First-principles data

We ran RPBE//rev-vdW-DF2 on the reaction Al(CH3CH(CH2)CH3)(Cp)* → Al(CH3CH(CH2)CH3)* + (Cp)* on Al/Cu-terminated θ-CuAl2(101) and found that its forward barrier Ea,fwd, referenced to the adsorbed reactant is 0.16 eV.